Simulation summary

compound	method	remark	bond dissociation energy D_0 [eV]
the gas-phase dissociation BCl2(NCO) → BCl2 + NCO	PBE0-D3(BJ)//ωB97X-D3(BJ)	not checked against measurements	5.62
gas-phase dissociation Si(CH2Ph)F3 → SiF3 + CH2Ph	ωB97M-V//ωB97X-D3(BJ)	not checked against measurements	3.83
gas-phase dissociation SiCpMe3 → SiCpMe2 + CH3	ωB97M-V//ωB97X-D3(BJ)	not checked against measurements	4.02
the gas-phase dissociation Mo(NtBu)2Cl2 → Mo(NtBu)Cl2 + NtBu	PBE0-D3(BJ)//ωB97X-D3(BJ)	not checked against measurements; the double hybrid and the other functionals disagree	4.29
TiF3(OH) → TiF2(OH) + F (gas phase)	ωB97M-V//ωB97X-D3(BJ)	not checked against measurements	5.59
gas-phase dissociation SnH2(tBu) → SnH(tBu) + H	r²SCAN-D4//ωB97X-D3(BJ)	not checked against measurements	2.18
the gas-phase dissociation Fe(PF3) → Fe + PF3	CCSD(T)//ωB97X-D3(BJ)	not checked against measurements; a ground state's spin is unsure	-0.15
GaBr2I → GaBrI + Br (gas phase)	r²SCAN-D4//ωB97X-D3(BJ)	not checked against measurements	3.43